DFT results

At the r2SCAN+rVV10//rev-vdW-DF2 level, transfer of one H atom from adsorbed cyclo[CH2CH2CH2CH2CH] to the surface, giving cyclo[CH2CH2CH2CHCH]*, on the aluminum-terminated (100) facet of NiAl (remark: the same calculation in rev-vdW-DF2 missed its lab check) shows an activation barrier from the adsorbed reactant of 0.99 eV.